{"compound": "BeCdGe2P4", "space_group": "I-4", "method": "HSE06", "heat of formation [eV atom⁻¹]": -0.2}
{"compound": "GaInCdGeN4", "space_group": "No. 1", "method": "r2SCAN", "heat of formation [eV atom⁻¹]": -0.2}
{"compound": "RuFeP8", "space_group": "No. 5", "method": "r2SCAN", "heat of formation [eV atom⁻¹]": -0.4}
{"compound": "pyrite-type manganese ditelluride", "method": "r2SCAN+rVV10", "heat of formation [eV atom⁻¹]": -0.4, "expt.": "formation enthalpy = -123.4 kJ/mol (cubic, 298 K)"}